Computed values

Crystal  System  Method  Remark  Calculated bandgap (counting any defect levels) [eV]
polar o-Hf0.5Zr0.5O2 with 6.25% of the cations replaced by Ce  fully relaxed, single Hf15Zr15Ce2O64 SQS  HSE06 on r²SCAN+rVV10 geometries  not checked against measurements  4.0